compound	system	functional	remark	result
amorphous Ga-Zn oxide (Ga:Zn = 2:1)	Ga atom (bonded to 4 O; to 5 O without the defect; 2.30 Å from the defect) at an O vacancy holding two H (charge +2; as one H on metal and a hydroxyl; the missing O was bonded to 2 Ga and 2 Zn; nearest metals Ga at 1.7 Å, Ga at 2.3 Å, Zn at 2.4 Å, Zn at 2.5 Å and Ga at 3.5 Å)	HSE06 on r²SCAN geometries	such values missed their lab check; a learned potential made the glass	⁷¹Ga C_Q -15.8 MHz
a-Ga-Zn-O (cation ratio Ga:Zn = 5:1)	Ga atom (with a share of the trapped electrons; neighbours O at 1.91, 1.92, 2.10 and 2.17 Å; nearest metal Ga at 2.40 Å; 4.66 Å from the defect) at interstitial H (charge -1; as a hydroxyl; nearest metals Ga at 2.3 Å, Ga at 2.4 Å, Ga at 2.4 Å, Zn at 2.7 Å and Ga at 3.1 Å)	r²SCAN	such values missed their lab check; a learned potential made the glass; metals trap two of the electrons; includes a lasting rearrangement of the glass	⁷¹Ga C_Q -30.9 MHz; asymmetry parameter of the nuclear quadrupole interaction 0.28
amorphous In-Ga-Zn-O (In:Ga:Zn = 1:4:1)	Ga atom (bonded to 5 O at 1.86 to 2.15 Å), defect-free, melt-quenched sample 4	r²SCAN with semicore states	such values missed their lab check; a learned potential made the glass	⁷¹Ga C_Q 21.8 MHz
amorphous In-Ga-Zn-O (In:Ga:Zn = 1:1:2)	Ga atom (bonded to 4 O at 1.82 to 1.88 Å), defect-free, melt-quenched sample 7	LAK on r²SCAN geometries	such values missed their lab check; a learned potential made the glass	⁷¹Ga C_Q 18.0 MHz
a-In-Ga-O (cation ratio In:Ga = 1:5)	Ga atom (neighbours O at 1.83, 1.84, 1.99 and 2.26 Å; H at 1.57 Å; nearest metal In at 3.05 Å; 1.57 Å from the defect) at interstitial H (charge -1; as H on metal; nearest metals Ga at 1.6 Å, In at 2.1 Å, Ga at 3.0 Å, Ga at 3.0 Å and Ga at 3.3 Å)	HSE06 on r²SCAN geometries	such values missed their lab check; a learned potential made the glass; usually not the lowest form at this charge; the sign means little, as η is near 1	⁷¹Ga C_Q -25.1 MHz; asymmetry parameter of the nuclear quadrupole interaction 0.95
a-Ga-Zn-O (cation ratio Ga:Zn = 1:1)	Ga atom (neighbours O at 1.81, 1.83 and 1.88 Å; H at 1.60 Å; nearest metal Zn at 2.89 Å; 1.53 Å from the defect) at an O vacancy holding two H (charge +2; as one H on metal and a hydroxyl; the missing O was bonded to 2 Ga and 1 Zn; nearest metals Ga at 1.5 Å, Zn at 2.4 Å, Ga at 2.5 Å, Zn at 3.1 Å and Zn at 3.3 Å)	HSE06 on r²SCAN geometries	such values missed their lab check; a learned potential made the glass	⁷¹Ga C_Q -10.8 MHz; asymmetry parameter of the nuclear quadrupole interaction 0.77
amorphous InGaZnO4 (cooled at 3 K/ps)	Ga atom (with a share of the trapped electrons; neighbours O at 1.83 and 1.90 Å; H at 1.65 Å; nearest metal In at 2.86 Å; 1.37 Å from the defect) at an O vacancy with one H 2.3 Å away (charge -1; as H on metal; the missing O was bonded to 2 In and 1 Ga; the metals nearest to the vacant site are Ga at 1.4 Å, In at 1.8 Å, In at 2.2 Å, Ga at 3.3 Å and Zn at 3.5 Å)	HSE06 on r²SCAN geometries	such values missed their lab check; a learned potential made the glass; metals trap two of the electrons, and in HSE06 such forms are almost never as stable as charge +1	⁷¹Ga C_Q 11.9 MHz; asymmetry parameter of the nuclear quadrupole interaction 0.42
amorphous In-Ga-Zn-O (In:Ga:Zn = 3:1:2)	Ga atom (bonded to 4 O; 2.43 Å from the defect) at interstitial H (charge +1; as a hydroxyl; nearest metals In at 2.4 Å, In at 2.4 Å, Ga at 2.4 Å, Zn at 2.6 Å and Zn at 3.2 Å)	r²SCAN	such values missed their lab check; a learned potential made the glass	⁷¹Ga C_Q 10.6 MHz; asymmetry parameter of the nuclear quadrupole interaction 0.65
amorphous In-Ga-Zn-O (In:Ga:Zn = 2:1:3)	Ga atom (bonded to 4 O; 3.53 Å from the defect) at interstitial H (charge +1; as a hydroxyl; nearest metals In at 2.7 Å, In at 2.8 Å, Zn at 2.8 Å, Zn at 2.8 Å and Ga at 3.1 Å)	LAK on r²SCAN geometries	such values missed their lab check; a learned potential made the glass; includes a lasting rearrangement of the glass	⁷¹Ga C_Q 15.8 MHz
amorphous In-Ga-Zn-O (In:Ga:Zn = 2:3:1)	Ga atom (bonded to 4 O at 1.79 to 1.95 Å), defect-free, melt-quenched sample 8	LAK on r²SCAN geometries	such values missed their lab check; a learned potential made the glass	⁷¹Ga C_Q -30.0 MHz
a-In-Ga-O (cation ratio In:Ga = 1:2)	Ga atom (bonded to 4 O; 3.60 Å from the defect) at interstitial H (charge -1; as H on metal; nearest metals Ga at 1.8 Å, In at 2.0 Å, In at 2.1 Å, Ga at 3.0 Å and Ga at 3.6 Å)	LAK on r²SCAN geometries	such values missed their lab check; a learned potential made the glass; usually not the lowest form at this charge	⁷¹Ga C_Q -17.0 MHz
amorphous In-Ga-Zn-O (In:Ga:Zn = 1:2:1)	Ga atom (bonded to 4 O; 3.87 Å from the defect) at an O vacancy holding one H (charge +1; as H on metal; the missing O was bonded to 1 In, 1 Ga and 1 Zn; nearest metals Ga at 1.8 Å, Zn at 2.3 Å, In at 2.6 Å, Ga at 3.2 Å and Zn at 3.3 Å)	HSE06 on r²SCAN geometries	such values missed their lab check; a learned potential made the glass	⁷¹Ga C_Q 22.8 MHz
a-Ga₂O₃	Ga atom (bonded to 5 O; 2.54 Å from the defect) at interstitial H (charge -1; as a hydroxyl; nearest metals Ga at 2.5 Å, Ga at 2.5 Å, Ga at 2.7 Å, Ga at 3.2 Å and Ga at 3.2 Å)	r²SCAN	such values missed their lab check; a learned potential made the glass; metals trap two of the electrons	⁷¹Ga C_Q -14.9 MHz; asymmetry parameter of the nuclear quadrupole interaction 0.77
a-In-Ga-O (cation ratio In:Ga = 3:1)	Ga atom (bonded to 6 O; 2.93 Å from the defect) at interstitial H (charge -1; as H on metal; nearest metals In at 1.8 Å, In at 2.3 Å, Ga at 2.4 Å, Ga at 2.6 Å and Ga at 2.9 Å)	r²SCAN	such values missed their lab check; a learned potential made the glass; it may ionize in a larger cell; usually not the lowest form at this charge; the sign means little, as η is near 1	⁷¹Ga C_Q -14.1 MHz; asymmetry parameter of the nuclear quadrupole interaction 0.90
amorphous In-Ga-Zn-O (In:Ga:Zn = 4:2:3)	Ga atom (bonded to 4 O; 2.50 Å from the defect) at an O vacancy with one H 2.7 Å away (charge -1; as H on metal; the missing O was bonded to 1 In, 1 Ga and 1 Zn; the metals nearest to the vacant site are Zn at 1.8 Å, In at 1.8 Å, In at 2.8 Å, In at 2.9 Å and Ga at 3.1 Å)	HSE06 on r²SCAN geometries	such values missed their lab check; a learned potential made the glass; metals trap two of the electrons, and in HSE06 such forms are almost never as stable as charge +1; the sign means little, as η is near 1	⁷¹Ga C_Q 15.2 MHz
a-In-Ga-O (cation ratio In:Ga = 1:1)	Ga atom (bonded to 4 O; 3.62 Å from the defect) at an O vacancy holding one H (charge +1; as H on metal; the missing O was bonded to 1 In and 2 Ga; nearest metals Ga at 1.6 Å, In at 2.2 Å, Ga at 2.8 Å, In at 3.4 Å and Ga at 3.6 Å)	HSE06 on r²SCAN geometries	such values missed their lab check; a learned potential made the glass; includes a lasting rearrangement of the glass	⁷¹Ga C_Q -19.6 MHz
a-Ga-Zn-O (cation ratio Ga:Zn = 1:2)	Ga atom (with a share of the trapped electrons; neighbours O at 1.88, 1.95 and 1.97 Å; nearest metal Zn at 2.40 Å; 5.83 Å from the defect) at interstitial H (charge -1; as a hydroxyl; nearest metals Zn at 2.2 Å, Zn at 2.4 Å, Zn at 2.5 Å, Zn at 2.6 Å and Zn at 2.7 Å)	r²SCAN	such values missed their lab check; a learned potential made the glass; metals trap two of the electrons, and in HSE06 such forms are almost never as stable as charge +1; includes a lasting rearrangement of the glass	⁷¹Ga C_Q -31.1 MHz; asymmetry parameter of the nuclear quadrupole interaction 0.51
a-In-Ga-O (cation ratio In:Ga = 2:1)	Ga atom (bonded to 4 O; 3.75 Å from the defect) at an O vacancy holding one H (charge +1; as H on metal; the missing O was bonded to 1 In and 2 Ga; nearest metals In at 1.6 Å, Ga at 1.9 Å, Ga at 3.2 Å, In at 3.2 Å and Ga at 3.3 Å)	r²SCAN	such values missed their lab check; a learned potential made the glass; includes a lasting rearrangement of the glass; the sign means little, as η is near 1	⁷¹Ga C_Q 21.4 MHz; asymmetry parameter of the nuclear quadrupole interaction 0.91
amorphous In-Ga-Zn-O (In:Ga:Zn = 3:1:1)	Ga atom (bonded to 5 O; 3.28 Å from the defect) at an O vacancy holding one H (charge +1; as H on metal; the missing O was bonded to 3 In; nearest metals In at 2.0 Å, In at 2.1 Å, In at 2.3 Å, Zn at 2.8 Å and Ga at 3.3 Å)	LAK on r²SCAN geometries	such values missed their lab check; a learned potential made the glass; includes a lasting rearrangement of the glass	⁷¹Ga C_Q -9.9 MHz
amorphous In-Ga-Zn-O (In:Ga:Zn = 3:2:1)	Ga atom (bonded to 4 O at 1.83 to 1.92 Å), defect-free, melt-quenched sample 8	LAK on r²SCAN geometries	such values missed their lab check; a learned potential made the glass	⁷¹Ga C_Q 19.1 MHz